| formula | symmetry | system | method | mean Zr 3d5/2 binding energy with a core hole [eV] | range of the Zr 3d5/2 binding energies over the sites [eV] |
|---|---|---|---|---|---|
| AlZrPt2 | P6_3/mmc | element: Zr | r²SCAN, with a core hole | 179.59 | 0.00 |
| Pt2ZrLi | P6_3/mmc | element: Zr | r²SCAN, with a core hole | 179.62 | 0.00 |